With PET-OMAD-S (machine-learned potential), we obtain for ordered MgSiSb0.5P0.5As (#5) a bulk modulus of 59 GPa.

With PET-OMat-S (machine-learned potential), we obtain for Hf2Mn2N (#65) a bulk modulus of 139 GPa.

With PET-OMat-S (machine-learned potential), we obtain for Mg3Pt3Ga2 (#71) a bulk modulus of 99 GPa.

Calculations on CaSb4 (#14) with DFT-PBEsol yield a bulk modulus of 26 GPa.

Calculations on Hf3Sc3CoSb2 (P-62m) with PET-OMat-S (machine-learned potential) yield a bulk modulus of 92 GPa.

Calculations on Sc8Ge4TeSe3 (R-3m) with DFT (r2SCAN) yield a bulk modulus of 77 GPa.

Calculations on Y5Sc3Bi6As2 (#166) with PET-OMAD-S+D3(BJ) (machine-learned potential) yield a bulk modulus of 73 GPa.

Calculations on Li3BrI2 (#44) with DFT (LDA) yield a bulk modulus of 19 GPa.

Calculations on OsAl2B2 (#127) with hybrid DFT (HSE06) yield a bulk modulus of 246 GPa.

Calculations on Rb2ScSbTe4 (#10) with DFT-PBEsol yield a bulk modulus of 31 GPa.

With PET-OMAD-S (machine-learned potential), we obtain for Ta2Mo5 (#12) a bulk modulus of 238 GPa.

With PET-OMAD-S (machine-learned potential), we obtain for Hf5Sb4 (#87) a bulk modulus of 56 GPa.